Computed values

According to r2SCAN with hybrid band edges, the a-Hf0.9Al0.1O1.95/silicon interface (remark: a learned potential made the glass; this method failed its lab check) has a conduction-edge offset (insulator relative to the semiconductor) of 1.176 eV and a valence-edge offset (hole barrier) of 3.774 eV.
According to r2SCAN with HSE06 band edges, Hf5Si3 on Ga2AsP(001) (remark: this method failed its lab check) has a barrier height Φ_Bn of 1.08 eV and a barrier height Φ_Bp of 0.72 eV.
At the r2SCAN+rVV10 with HSE06 band edges level, monolayer Sb2Te3 on NbSe2 (remark: this method failed a lab check: a barrier's change between two contacts, against spectra) shows a barrier height Φ_Bn of 0.542 eV and a barrier height Φ_Bp of 0.192 eV.
At the DFT (r2SCAN) level, B in place of Si at the interface of Ti(0001) on 4H-SiC(0001) (3.05×10¹⁴ per cm²) (remark: the cell has a built-in field; a lone dopant may differ; an idealized interface; this method failed its lab check on Si and Ge) shows a Φ_Bn of 1.01 eV and a p-type Schottky barrier height of 1.59 eV.